DFT results

According to binary-encounter-Bethe (BEB) theory on Hartree-Fock orbitals with an ωB97M-V threshold, gaseous MgCp(SMe) (name: (cyclopentadienyl)(methanethiolato)magnesium) (remark: not checked against measurements) has a total electron-impact ionization cross section at 10 eV of 0.805 Å², a total electron-impact ionization cross section at 12 eV of 2.44 Å², a total electron-impact ionization cross section at 15 eV of 4.77 Å², a total electron-impact ionization cross section at 20 eV of 9.14 Å², a total electron-impact ionization cross section at 30 eV of 15.2 Å² and a total electron-impact ionization cross section at 50 eV of 19.6 Å².